First-principles data

* CH₄ on hydroxylated β-Ga₂O₃(010) carrying 5.8 on-top and 5.8 bridging OH groups per square nanometre, undissociated, 0.73 molecules/nm²: rev-vdW-DF2//r²SCAN+rVV10 (remark: not checked against measurements) energy of adsorption, negative when adsorption is favorable -0.19 eV